Computed values

At the WC level, the (100) surface of Co2Al5 [C2/m] (4.2 Å film) shows a DOS within ~0.2 eV of E_F of 0.707 states/eV per atom.
At the PBE level, the (010) surface plane of frohbergite (FeTe2) (thickness t = 15.6 Å) (remark: doubtful) shows a work function of 4.73 eV.
At the SevenNet-0+D3(BJ) (machine-learned potential) level, a neutral phosphorus monovacancy (next to 1 Al, 2 Ga and 1 In) in indium gallium aluminum phosphide (InGaAlP3) [Cm] (biaxially strained by +1.6% in the (100) plane (ordered-cell indices), supercell of 36 atoms, chemical potentials of the pure elements) shows an energy of formation of 2.69 eV.
At the r2SCAN level, nitrogen at the oxygen position (site 5 of 5) in silver niobium oxide (Ag2Nb4O11) [R3c] (1 in every 22 substituted) shows a length of lattice vector a of 6.225 Å, a unit cell dimension c of 37.31 Å, a doped-site bond distance d_avg, averaged over the 3 nearest neighbours of 2.072 Å and a ΔV_atom/V_atom of 0.756 %.
At the PBE level, carbon at the nitrogen position in hafnium zirconium nitride (HfZrN) [Pmn21] (12.5% C doping) shows a DOS within ~0.4 eV of E_F of 0.478 states/eV per atom.
At the PBE level, intermetallic ZrTiSn2 [Pmn21] (remark: doubtful: it includes the strain energy of another functional's geometry) shows an enthalpy of formation of -0.29 eV/atom.
According to WC, neutral lithium at an interstitial site in SiGe [P63mc] (32-atom simulation cell, Si-rich chemical potentials) (remark: doubtful: it includes the strain energy of another functional's geometry) has an energy of formation of 0.07 eV.
According to PBE+D3(BJ), an orthorhombic Cu2GeSe3(100) slab [Imm2] (thickness t = 6.0 Å) (remark: doubtful) has a work function of 5.10 eV.
According to SevenNet-l3i5 (machine-learned potential), a sheet of 2H-WS2 [P63/mmc] (1 layer) (remark: doubtful: it includes the strain energy of another functional's geometry) has an enthalpy of formation of -0.84 eV/atom.
According to PBE+D3(BJ), CuSnO2 [P4mm] has a length of lattice vector a of 3.859 Å, a D_calc of 5.885 g/cm^3 and a mean distance to the closest neighbouring atom of 2.035 Å.
At the PET-MAD-S 1.6 (machine-learned potential) level, zinc-blende CdS shows an isotropic aggregate V_P of 4.107 km/s, a polycrystalline shear wave velocity of 1.747 km/s and a Debye temperature from elastic wave velocities of 200.1 K. In experiments on CdS (P63mc), the longitudinal speed of sound is 4.5 km/s (300 K) and the Debye temperature is 219 K. In experiments on CdS (wurtzite, P63mc), the transverse speed of sound is 1.84 km/s.
At the LDA level, sodium lithium tantalum oxide (NaLiTa2O6) [R3] shows a mean atomic volume of 10.9 Å^3/atom.
At the MACE-MPA-0 (machine-learned potential) level, rubidium at the cesium position in cesium osmium oxide (CsOs2O6) [I41/amd] (1 in every 4 substituted) shows a substitution energy of 0.14 eV.
At the PBE level, an InAl2P2As(100) slab [Imm2] (thickness t = 8.0 Å) shows a calculated bandgap of 1.34 eV.
According to PBE, the (010) surface plane of lutetium scandium aluminum nitride (LuScAlN3) [Imm2] (thickness t = 4.5 Å) (remark: doubtful: it includes the strain energy of another functional's geometry) has a surface energy of 0.84 J m-2.
According to PBEsol, the (101) surface plane of nickel boride (Ni2B) [I4/mcm] (thickness t = 6.4 Å) has a surface energy of 2.66 J m-2.
According to r2SCAN, an intermetallic CaBi2(001) slab [Cmcm] (thickness t = 11.3 Å) has a mean distance to the closest neighbouring atom of 3.206 Å, a geometric slab thickness excluding atomic radii of 9.290 Å and a minimum atomic pair distance r_min of 2.988 Å.
According to PBEsol, a thin (110)-oriented layer of intermetallic CuSn4 (ca. 8 Å thick, outermost tin exchanged for gold) has a mean distance to the closest neighbouring atom of 2.567 Å, a geometric thickness (center to center of the outermost atoms) of 5.548 Å and a distance from a substituent to the closest unsubstituted atom of the slab of 2.587 Å.
At the rev-vdW-DF2 level, arsenic at the selenium position (next to 3 Nb) in NbWSe2Te2 [P3m1] (25% As doping) (remark: doubtful: the average over energy may be far from the value at the Fermi level itself, and can even change the other way) shows a DOS within ~0.4 eV of E_F of 0.485 states/eV per atom.
According to PBEsol, Zn3CdTeSe3 [R3m] has a mean atomic volume of 25.0 Å^3/atom.
At the r2SCAN level, a Cd2HgSTe2(010) slab [Imm2] (thickness t = 4.5 Å) shows a surface energy of 0.20 J m-2.
According to r2SCAN, the neutral nitrogen self-interstitial in niobium molybdenum nitride (NbMoN2) [Pmm2] (pure-element reservoirs, 32-atom supercell) (remark: doubtful: the cell, or its vacuum, may be too small for this result) has an energy of formation of 3.13 eV.
At the PBE level, Cd3Mg2ZnS4Se2 [P3m1] shows a conduction-band effective mass of 0.15 m_e.
At the rev-vdW-DF2 level, GeSb2SeTe3 [Cm] shows a length of lattice vector a of 27.24 Å, a lattice constant b of 4.221 Å, a unit cell dimension c of 7.303 Å, a D_calc of 6.176 g/cm^3, a mean distance to the closest neighbouring atom of 2.923 Å and a β (conventional cell) of 95.03 °.